paired La_Hf and V_O at the 180° DW on (010) in o-Hf$_{0.5}$Zr$_{0.5}$O$_2$ (Pca2_1) (with the tetragonal pattern reversed and the polar layers in register, which is locally Pbca, cations ordered in planes that alternate along c, charge +1, defect at (0, 0, 0) and (0.25, -0.25, 0.25) of the non-polar parent's cell, 3-fold O site, one defect per 53 Å² of wall) was studied in r²SCAN+rVV10, where its smallest La bond length, most stable domain-wall configuration equals 2.21 Å, its La Bader charge at the energetically favored wall site equals 2.11 e, its shortest La bond length in the preferred domain equals 2.21 Å and its Q$_B$(La), lower-energy domain equals 2.11 e.
Within r²SCAN+rVV10, paired La_Hf and V_O at the 180° DW on (010) in o-HfO$_2$ (Pca2_1) (with the tetragonal pattern kept and the polar layers in register, charge +1, defect at (0, 0, 0) and (0.25, -0.25, 0.25) of the non-polar parent's cell, 3-fold O site, one defect per 53 Å² of wall) (remark: the defect changes its form as the wall passes) is found to have a smallest La bond length, most stable domain-wall configuration of 2.33 Å and a La Bader charge at the energetically favored wall site of 2.15 e.
La in place of Al at the 180° domain wall on (11-20) in wurtzite AlN (the armchair inversion boundary, charge 0, one defect per 107 Å² of wall) was studied in r²SCAN+rVV10, where its smallest La bond length, most stable domain-wall configuration equals 2.27 Å, its La Bader charge at the energetically favored wall site equals 1.80 e, its shortest La bond length in the preferred domain equals 2.27 Å and its Q$_B$(La), lower-energy domain equals 1.80 e.